Calculated properties

| compound | space group | method | remark | result |
|---|---|---|---|---|
| Ti | Im-3m | MACE-MPA-0 (machine-learned potential) | doubtful: the cell is unstable against strain in DFT | elastic stiffness c11 71.16 GPa; elastic stiffness c12 94.93 GPa; elastic stiffness c44 31.87 GPa |
| In2NiAg | F-43m | DFT (r2SCAN) | doubtful: the cell is unstable against strain in DFT | elastic stiffness c11 70.69 GPa; elastic stiffness c12 98.11 GPa; elastic stiffness c44 15.51 GPa |
| In2NSb | P-4m2 | PET-OMAD-S (machine-learned potential) | - | elastic stiffness c11 70.05 GPa; elastic stiffness c12 80.06 GPa; elastic stiffness c13 59.99 GPa; elastic stiffness c33 91.39 GPa; elastic stiffness c44 22.53 GPa |
| Mg4Sb2Se | P4/mmm | DFT (LDA) | doubtful: the cell is unstable against strain in DFT | elastic stiffness c11 100.8 GPa; elastic stiffness c12 15.75 GPa; elastic stiffness c13 18.06 GPa; elastic stiffness c33 112.3 GPa; elastic stiffness c44 19.54 GPa |